Simulation summary

gaseous Ga2(C8H5F3NO)2(OtBu)4 (C8H5F3NO has SMILES [O-]C(=Cc1ccccn1)C(F)(F)F), from the crystal with space group P21/c, Z = 4 per primitive cell, hypothetical packing taken from the Al analogue / rev-vdW-DF2 / net dipole moment: 6.19 D / average length of the Ga–O bonds: 1.931 Å / average length of the Ga–N bonds: 2.109 Å
wurtzite GaN with Sr on 4.17% of the cation sites and Sn on 4.17% of the cation sites, stress-free, one quasi-random Ga44Sr2Sn2N48 cell, uniform polarization reversal through the layered hexagonal structure / r2SCAN+rVV10 (remark: not checked against measurements) / ferroelectric switching barrier: 455.5 meV per formula unit / E_reversed − E_initial (dopants fixed in place): 3.8 meV per formula unit / Ps = ΔP/2 along the c axis: 129.8 μC cm⁻²
reaction Ru(cymene)(chd)* → Ru(cymene)* + chd* on Ru(0001) precovered with 5.0 O per nm², 1.59 nm² cell, chd: 1,3-cyclohexadiene, cymene: p-cymene / harmonic transition-state theory on optB88-vdW//rev-vdW-DF2 (remark: the same calculation in rev-vdW-DF2 missed its lab check on clean surfaces' barriers; the barrier may be too high, as the path starts above the reactants' lowest state; the path may rise further; any barrier to entering the layer is left out; only an estimate, as no saddle converged; may be too fast, as any rise to the separated fragments isn't counted) / log10 of the reactive sticking coefficient at 300 °C, neglecting site blocking by the layer: -3.4
indium gallium zinc oxide (InGaZnO₄) (space group No. 10), V(Ga)–Hf(In) center, ordered cation arrangement, at the In site with 6 O nearest neighbours, mean distance 2.19 Å, net magnetization 2 μB in charge state 0 and 1 μB in charge state -1 / r2SCAN meta-GGA (remark: one charge is never the lowest (negative U); such energies were too low in their lab check) / vertical emission energy for radiative capture of an electron by the defect in charge state 0: 0.99 eV / vertical optical transition energy for hole ionization at q = 0: 0.80 eV
surface decomposition of Rh(CO)* to Rh* + CO* over Rh(100) / harmonic transition-state theory on r2SCAN+rVV10//rev-vdW-DF2 (remark: the same calculation in rev-vdW-DF2 missed its lab check on barriers) / lg(k_fwd/s⁻¹) at 200 °C: 10.4 / lg(k_fwd/s⁻¹) at 300 °C: 10.9 / lg(k_fwd/s⁻¹) at 400 °C: 11.2 / log10 of the reverse rate constant in s⁻¹ at 300 °C, per site at unit coverages: 9.8
a-InGaZnO (In:Ga:Zn = 2:3:1), O atom (neighbours Ga at 1.82 Å (which has 4 O), Ga at 1.88 Å (4 O), In at 2.23 Å (6 O); 1.76 Å from the defect) at an O vacancy (charge +2; the missing O was bonded to 1 In and 2 Ga; nearest metals Ga at 1.9 Å, Ga at 2.3 Å, In at 2.5 Å, In at 3.0 Å and Ga at 3.2 Å) / r2SCAN ΔSCF (remark: not checked against measurements; a learned potential made the glass; without the cell's charged background, about 0.2 eV higher per unit of positive charge) / ΔBE(O 1s) relative to the O mean in the defect-free film: 0.89 eV
h-boron nitride, Si(B)–O(N) center, at the measured lattice, charge +1, spin 1/2, about Cs symmetry, nucleus: Si with 2 N at 1.68 Å and 1 O at 1.75 Å, part of the defect and with the most spin / r2SCAN on HSE06 geometries (remark: the isotropic part lacks core polarization) / isotropic part of the ²⁹Si hyperfine tensor: -1114 MHz / ²⁹Si anisotropic HFCC A_aniso (A∥ = A_iso + 2A_aniso): -62.0 MHz
a single Ir adatom on Ag(100) / r2SCAN+rVV10 (remark: functionals disagree on its spin) / exchange-reaction energy with a surface atom: -1.161 eV
elemental silicon (Si), Bi(Si)–Bi(Si) center, N↑ − N↓ equivalent to 1 μB at q = +1 and 0 μB at q = 0 / DD-r2SCAN (remark: one charge is never the lowest (negative U); it has rearranged away from the named sites; the pair isn't bound at some charges) / trap level Et − Ev (1+/0): 0.83 eV / trap depth Ec − Et (1+/0): 0.32 eV
monoclinic hafnium(IV) oxide (space group No. 14), Lu(Hf)–F(O) center, oxygen site having 3 hafnium neighbours, mean distance 2.08 Å, excess of spin-up over spin-down worth 1 μB at charge +1 and 0 μB at charge 0 / HSE06 hybrid DFT (remark: such energies were too low in their lab check) / vertical emission energy for radiative capture of an electron by the defect in charge state +1: 4.17 eV
mono-H-terminated diamond(100)-(2×1) with one H per dimer atom, etch step (*C)2(*CH)CH + NF2(g) → (*C)2(*CH)C• + NHF2(g) (NF2• taking H), in-plane cell area of 1.01 nm² / RPBE//r2SCAN+rVV10 (remark: r2SCAN+rVV10 missed its lab check on barriers; semilocal DFT tends to lower or remove radicals' barriers) / E_act (adsorbed reactants → TS): 1.10 eV / TS energy relative to isolated reactants: 1.17 eV / max(E_later − E_earlier) over all pairs of states on the reaction pathway, desorption included: 1.26 eV
a-InGaZnO (In:Ga:Zn = 2:1:3), O atom (bonded to 3 In at 2.04 to 2.18 Å), pristine structure from quench run 3 / r2SCAN with semicore states (remark: such values missed their lab check; a learned potential made the glass) / ¹⁷O quadrupole coupling constant (C_Q): 5.09 MHz
rutile titanium(IV) oxide, Hg(Ti) center, N↑ − N↓ equivalent to 0 μB at q = +2 and 1 μB at q = +1 / r2SCAN + one-dimensional multiphonon theory with HSE06 coupling (remark: one charge is never the lowest (negative U); depends on the cell's size; the host also self-traps holes; other routes probably dominate; such values missed their lab check badly, and real capture can be far faster) / σp(T = 300 K) for direct multiphonon capture of a hole at a defect of charge +1: 1.7e-17 cm²
alpha-aluminum(III) oxide, Y(Al)–Mg(Al) center, charge +2, spin 3/2, about C1 symmetry, nucleus: Al with 6 O at 1.83 to 2.00 Å, 1.89 Å from the atom with the most spin / DD-PBE0 on HSE06 geometries (remark: the isotropic part lacks core polarization) / ²⁷Al isotropic hyperfine coupling constant: -8.98 MHz / b(²⁷Al) = (A∥ − A_iso)/2: 0.39 MHz
ditungsten nitride (W₂N) (space group No. 141), Mn(N) center / optB86b-vdW on r2SCAN geometries (remark: not checked against measurements; the host's order may not be its lowest) / heat of solution of manganese (references: bulk Mn, N₂): 4.73 eV
alpha-quartz silicon(IV) oxide (space group No. 154), Naᵢ–N(O) center, q = -1, S = 1/2, approximately C1 symmetry / r2SCAN on HSE06 geometries (remark: this charge is never the stable one) / total spin population on the N atoms: 0.00 electrons / total spin population on the Na atoms: 0.12 electrons / total spin population on the O atoms: 0.40 electrons / total spin population on the Si atoms: 0.47 electrons